Simulation summary

| Compound | Symmetry | Case | Theory | Result |
|---|---|---|---|---|
| GaB$_4$As$_3$PSb | P1 | at 6 GPa | DFT (PBEsol) | reciprocal of the direction-averaged inverse hole effective mass 0.231 m_0 |
| YTaN$_2$O | P3$_2$21 | - | r2SCAN meta-GGA | reciprocal of the direction-averaged inverse hole effective mass 0.697 m_0; ΔE relative to P21/c 73.36 meV/atom |